Simulation summary

Q: What does DFT (PBEsol) give for 36H-silicon carbide (space group No. 156) (+2.25% shear, axes [0001] and [11-20])?
A: The strain energy is 2.599 meV per atom and the τ is 3.579 GPa.